First-principles data

Within r2SCAN, a P atom occupying an O lattice site (P(O)) in α-Cr2O3 (substituted fraction x = 1/24) (remark: doubtful: it includes the strain energy of another functional's geometry) is found to have a substitution energy E_sub of 7.3 eV.
Within r2SCAN, a Cd atom occupying a Li lattice site (Cd(Li)) (3-fold site) in hexagonal LiCaSn (P-6m2, hexagonal) (substituted fraction x = 1/12) is found to have a substitution energy E_sub of -0.2 eV.
Al substituting for Ge (4-fold site) in γ-Ge3N4 (Fd-3m) (1 in 12) was studied in PBEsol (remark: doubtful: it includes the strain energy of another functional's geometry), where its substitution energy E_sub equals -0.8 eV.
Within MACE-MPA-0 (machine-learned potential), a P atom occupying a S lattice site (P(S)) (site 2 of 2) in rhombohedral Ca2HfZrS6 (R3, rhombohedral) (substituted fraction x = 1/18) is found to have a substitution energy E_sub of 2.1 eV.
Ba substituting for La in LaPd2Ge2 (I4/mmm) (1 in 5) was studied in MACE-MPA-0 (machine-learned potential), where its substitution energy E_sub equals 1.2 eV.
Within SevenNet-0 (machine-learned potential), a F atom occupying a N lattice site (F(N)) (site 4 of 4) in orthorhombic TaNb5N6 (Pmm2, orthorhombic) (substituted fraction x = 1/12) is found to have a substitution energy E_sub of 0.3 eV.
A Zn atom occupying an Al lattice site (Zn(Al)) (site 2 of 3) in orthorhombic Mg5Al3 (Amm2, orthorhombic) (substituted fraction x = 1/24) was studied in PBE+D3(BJ) (remark: doubtful: it includes the strain energy of another functional's geometry), where its substitution energy E_sub equals -0.1 eV.
A Pb atom occupying an Ag lattice site (Pb(Ag)) in chalcopyrite AgGaTe2 (substituted fraction x = 1/8) was studied in PBE (remark: doubtful: it includes the strain energy of another functional's geometry), where its substitution energy E_sub equals 1.0 eV.
Ge substituting for P in Y2PCl3 (P4/mmm) (1 in 4) was studied in LDA (remark: doubtful: it includes the strain energy of another functional's geometry), where its substitution energy E_sub equals 1.4 eV.
A C atom occupying a N lattice site (C(N)) in hexagonal TaNbN2 (P-6, hexagonal) (substituted fraction x = 1/18) was studied in r2SCAN (remark: doubtful: it includes the strain energy of another functional's geometry), where its substitution energy E_sub equals 1.5 eV.
A Bi atom occupying a Zr lattice site (Bi(Zr)) in trigonal HfZrN2 (P-3m1, trigonal) (substituted fraction x = 1/8) was studied in LDA, where its substitution energy E_sub equals 7.1 eV.
Within PBE+D3(BJ), Sb substituting for Te in WMoS3Te (P3m1) (1 in 4) is found to have a substitution energy E_sub of 0.9 eV.
N substituting for Se (site 3 of 4) in HfTiSe4 (Pc) (1 in 16) was studied in PET-MAD-S 1.6 (machine-learned potential), where its substitution energy E_sub equals 0.8 eV.
Within PBEsol, a C atom occupying a N lattice site (C(N)) (site 2 of 5) in trigonal Ga6N5P (P3m1, trigonal) (substituted fraction x = 1/15) is found to have a substitution energy E_sub of 1.8 eV.
Within PBEsol, S substituting for Se in Zr2As3Se (P4mm) (1 in 4) is found to have a substitution energy E_sub of -0.2 eV.
Mg substituting for Bi in BiRuO3 (R3c) (1 in 6) was studied in AM05 (remark: doubtful: it includes the strain energy of another functional's geometry), where its substitution energy E_sub equals -2.5 eV.
Within PBEsol, Sb substituting for Sn (site 2 of 3) in Sn3GeO8 (P2) (1 in 6) (remark: doubtful) is found to have a substitution energy E_sub of 1.4 eV.
A Cl atom occupying a S lattice site (Cl(S)) in rhombohedral Rh3Pb2S2 (R-3m, rhombohedral) (substituted fraction x = 1/8) was studied in LDA (remark: doubtful: it includes the strain energy of another functional's geometry), where its substitution energy E_sub equals 0.4 eV.
Cd substituting for Ag in Zr3Ag (P4/mmm) (under -1% of biaxial strain in the (001) plane, 1 in 8) was studied in PBEsol, where its substitution energy E_sub equals -0.4 eV.
Within PET-MAD-S 1.6 (machine-learned potential), a Bi atom occupying a Ti lattice site (Bi(Ti)) in 1T-TiS2 (P-3m1, trigonal) (substituted fraction x = 1/9) (remark: doubtful: it includes the strain energy of another functional's geometry) is found to have a substitution energy E_sub of 4.8 eV.
Within PBEsol, As substituting for Si (next to 2 Mo, 5 Si and 3 W) in WMoSi4 (P21/m) (1 in 16) is found to have a substitution energy E_sub of 1.2 eV.
Cd substituting for Ga in InCuGa2O4 (P-6m2) (1 in 8) was studied in PBEsol, where its substitution energy E_sub equals 3.5 eV.
B substituting for N (next to 6 Nb) in TaNb3N4 (P-6m2) (1 in 16) was studied in vdW-DF-cx (remark: doubtful: it includes the strain energy of another functional's geometry), where its substitution energy E_sub equals 3.6 eV.
An As atom occupying a Pb lattice site (As(Pb)) in rhombohedral Ga4PbSi (R3m, rhombohedral) (substituted fraction x = 1/4) was studied in AM05 (remark: doubtful: it includes the strain energy of another functional's geometry), where its substitution energy E_sub equals -0.4 eV.